Calculated properties

Task: estimate the DFT-r2SCAN result for W solute at the fcc Cu Σ3 (112)[1-10] STGB (substitutional solute on the Cu site, 1.6 atoms nm⁻²).
Answer: shortest W-Cu distance 2.55 Å, Bader charge of the W solute 0.58 e and expansion normal to the boundary, relative to the clean one 0.03 Å

Task: estimate the optB88-vdW//rev-vdW-DF2 result for the splitting of surface-bound N(CH3)2 into surface-bound CH3NCH2 and H on the Co/Si-terminated (100) face of CoSi already carrying 12.8 adsorbed silicon atoms per square nanometer (slab area 1.17 × 10⁻¹⁴ cm² per cell) (remark: the same calculation in rev-vdW-DF2 missed its lab check on clean surfaces' barriers; the surface itself rearranges; the barrier may be too high, as the path starts above the reactants' lowest state).
Answer: reverse activation barrier from the separately adsorbed products 1.39 eV

Q: What does RPBE//r²SCAN+rVV10 give for the reaction Co* + 2 Cl* + NMe3(g) → CoCl2(NMe3)(g) at the added Co atom (originally bonded to 4 Cl) on CoCl2(10-14) with one added CoCl2 unit (periodic surface cell, 1.49 nm² in area) (remark: not checked against measurements; its electronic state is in doubt)?
A: The overall reaction energy per atom removed is -0.52 eV.

Task: estimate the PBEsol on r²SCAN geometries result for In in solid solution in tantalum(III) nitride [P-6m2] (Δμ_i ≤ 0 and vacancy E_f ≥ 0 as the only bounds on the rich limits, no limits from other compounds) (remark: the same calculation in r2SCAN missed its lab check; may not be converged with the cell's size; this route is in doubt).
Answer: equilibrium activation energy of diffusion by N vacancies, from its most stable site (Ta-rich) 10.89 eV and equilibrium activation energy of diffusion by N vacancies, from its most stable site (N-rich) 18.90 eV

Task: estimate the r²SCAN with half a core hole result for an O atom (neighbours Zn at 1.99 Å (which has 4 O), In at 2.09 Å (6 O), In at 2.11 Å (4 O), In at 2.22 Å (6 O); 3.51 Å from the defect) at an O vacancy (charge 0; the missing O was bonded to 3 In; nearest metals In at 1.7 Å, In at 2.1 Å, In at 3.4 Å, In at 3.6 Å and In at 3.8 Å) in amorphous indium-zinc oxide (2:1 In:Zn) (broadening = 1 eV, energy calibrated to expt. ZnO peak) (remark: such values missed their lab check; a learned potential made the glass; it may ionize in a larger cell).
Answer: onset of the O K-edge absorption (where the cross-section reaches 0.25 Mb) 532.12 eV, centroid of the O K-edge absorption (over 528 to 548 eV) 538.83 eV, peak energy of the O K-edge absorption (1st of 2 peaks) 535.5 eV and peak energy of the O K-edge absorption (2nd of 2 peaks) 539.3 eV

Task: estimate the r²SCAN+rVV10 result for adsorbed ClF3 on a bare β-Si3N4 (0001) surface (coverage 0.67 per nm², reacted: split into Cl (on N) and 3 × F (on Si), 3 Cl-F bonds opened) (remark: the surface is metastable, as it has a lower form).
Answer: shortest bond from adsorbate Cl to surface N 1.74 Å and shortest bond from adsorbate F to surface Si 1.56 Å

Task: estimate the harmonic transition-state theory on rev-vdW-DF2 result for CH3CH2I* → C2H5* + I* on acac-precovered Ru(0001) (2.5 acac/nm²) (1.59 nm² cell, acac: acetylacetonate) (remark: this method missed its lab check on clean surfaces' barriers).
Answer: log10 of the forward rate constant in s⁻¹ (200 °C) 9.0, log10 of the forward rate constant in s⁻¹ (300 °C) 9.7, log10 of the forward rate constant in s⁻¹ (400 °C) 10.2 and log10 of the backward rate constant in s⁻¹ (300 °C, per site at unit coverages) 3.1

Task: estimate the harmonic transition-state theory on RPBE//rev-vdW-DF2 result for the elementary step Al(C2H5)3(ads) + CuI(ads) → Al(C2H5)3I(ads) + Cu(ads) on η2-CuAl(001) (Al/Cu termination, axes b < c < a) (remark: only an estimate, as no saddle converged).
Answer: log10 of the forward rate constant in s⁻¹ (200 °C, per site at unit coverages) 4.5, log10 of the forward rate constant in s⁻¹ (300 °C, per site at unit coverages) 5.8, log10 of the forward rate constant in s⁻¹ (400 °C, per site at unit coverages) 6.8 and log10 of the backward rate constant in s⁻¹ (300 °C, per site at unit coverages) 10.2